Computed values

BeCl2 (No. 122) by r2SCAN+rVV10 -> vdW-corrected r2SCAN phonon thermal conductivity κph in the direction of best heat conduction at 300 K 6.1 W m-1 K-1
MgSi2P2Cl2 (R-3m) by r2SCAN+rVV10 -> vdW-corrected r2SCAN phonon thermal conductivity κph in the direction of best heat conduction at 300 K 41.7 W m-1 K-1